Calculated properties

LaIr5 in P6/mmm by r²SCAN+rVV10 → net moment 0.0 μB/atom
CdGeS3 in Cc by DFT-r2SCAN → volume 23 Å³/atom
monoclinic Tl2Ba2Pb3F12 in C2/m by DFT-r2SCAN → calculated least direct gap 4.46 eV
Ge: germanium with 3 O added, structure 7653d3 by DFT-r2SCAN → energy from the start -0.25 eV
monoclinic LiMgCl3 in C2/m by r²SCAN+rVV10 → energy of formation -2.2 eV/atom
Hg2Zr5N4 in R-3m by DFT-r2SCAN → volume 15 Å³/atom
tetragonal Nb3Au2(0 0 1) surface in I4/mmm by r²SCAN+rVV10 → work function 4.8 eV
V2MoO8 in Pmmn, (001) surface by r²SCAN+rVV10 → semilocal ionisation energy 8.44 eV, semilocal electron affinity 7.15 eV